{"formula": "H out-diffusion at Al-terminated RuAl(100)", "case": "absorbed H (up to 2.15 Å deep) to adsorbed, each in its lowest-energy site, 1.4 atoms/nm², over-barrier hopping only", "xc": "rev-vdW-DF2 + harmonic transition-state theory", "remark": "not checked against measurements; has an imaginary mode, so a lower structure may lie near", "decimal logarithm of the rate constant k in reciprocal seconds at 200 °C": 4.7, "decimal logarithm of the rate constant k in reciprocal seconds at 300 °C": 5.8, "decimal logarithm of the rate constant k in reciprocal seconds at 400 °C": 6.6}
{"formula": "surface reaction CH3CH2I_ads → CH3CHI_ads + H_ads on single-crystal Rh(111)", "xc": "harmonic transition-state theory on RPBE//rev-vdW-DF2", "remark": "only an estimate, as no saddle converged; further bonds break past the saddle", "log10 of the forward rate constant in s⁻¹ at 200 °C": -3.0, "log10 of the forward rate constant in s⁻¹ at 300 °C": -0.1, "log10 of the forward rate constant in s⁻¹ at 400 °C": 1.9, "base-10 logarithm of the reactive sticking coefficient at 300 °C": -14.0}
{"formula": "low quartz (SiO2)", "case": "pair made of fluorine in an interstitial position and hydrogen in an interstitial position, lowest-energy structure taken separately for each charge", "xc": "DD-r2SCAN", "remark": "the supercell may bias an open shell's anisotropy; not checked against measurements", "strain derivative of the defect formation energy, dE_f/dε, for biaxial tension in the (001) plane, q = +1, E_F at the VBM [meV/%]": 17, "minimum ∂E_form/∂ε over orientations, uniaxial tension along [100] with lateral relaxation, charge state +1, Fermi level at E_v [meV/%]": -16, "maximum strain derivative of the defect formation energy over orientations, uniaxial tension along [100], charge state +1, Fermi level at the VBM [meV/%]": 22}
{"formula": "amorphous In-Ga-Zn-O (In:Ga:Zn = 1:3:2)", "case": "O atom (bonded to 1 In, 1 Ga and 1 Zn; 3.12 Å from the defect) at an O vacancy holding one H (charge +1; as H on metal; the missing O was bonded to 1 In, 1 Ga and 2 Zn; nearest metals Ga at 1.7 Å, Zn at 2.1 Å, Zn at 2.3 Å, In at 2.8 Å and Ga at 3.5 Å)", "xc": "HSE06 on r2SCAN geometries", "remark": "such values missed their lab check; a learned potential made the glass", "¹⁷O QCC (C_Q) [MHz]": 5.67}
{"formula": "p(2×1)-O/Mo(110) (0.5 ML, threefold hollow)", "case": "Al atom (bonded to O and 2 C, and to O of the surface) of intact adsorbed AlMe2(OiPr), adsorbate coverage of 0.89 per nm²", "xc": "r2SCAN+rVV10", "remark": "at best metastable, as a reacted form is lower", "Al-O bond distance [angstrom]": 1.91, "smallest bond length d(Al–C) [angstrom]": 1.95, "max. Al-C bond distance [angstrom]": 1.97, "distance from adsorbate Al to the bonded surface O atom [angstrom]": 1.85, "z coordinate relative to the highest non-hydrogen atom of the slab without adsorbate [angstrom]": 1.7}
{"formula": "O-precovered Ru(0001) (0.25 ML, hcp sites, 2×2)", "case": "C atom (in CH3Al; bonded to 3 H and Al) of reacted AlHMe2 (split into CH4Al (on O and Ru) and CH3 (on Ru)), adsorbate coverage of 0.99 per nm²", "xc": "r2SCAN on r2SCAN+rVV10 geometries", "remark": "other products may be lower; the hole is probably overscreened in this small cell", "Bader charge on C in the core-hole state, including the charge of the hole [e]": -1.38, "Bader electron gain ΔN of the adsorbate in response to core ionization (overestimates the transferred charge)": 0.49}
{"formula": "the gas-phase reaction Y(NMe2)3 + NH3 → Y(NH2)(NMe2)2 + HNMe2", "xc": "CCSD(T)//PBE0-D3(BJ)", "remark": "not checked against measurements; the saddle lies below the separated products; the reactants first form a complex; the barrier from the reactants' complex may be much higher", "one-step enthalpic barrier at 298 K, measured from the isolated reactants [kJ/mol]": -57.9}
{"formula": "CHCCH(ads) → CHC(ads) + CH(ads) on PtSi(011) with Si termination, axes b < a < c", "xc": "rev-vdW-DF2", "d_TS(C–C) of the breaking bond [angstrom]": 2.21, "rigid-slab imaginary frequency at the first-order saddle point, given as a positive number [cm-1]": 332, "transition-state net Bader charge of the adsorbate [e]": -1.55, "ZPVE correction to the forward barrier height [eV]": -0.12}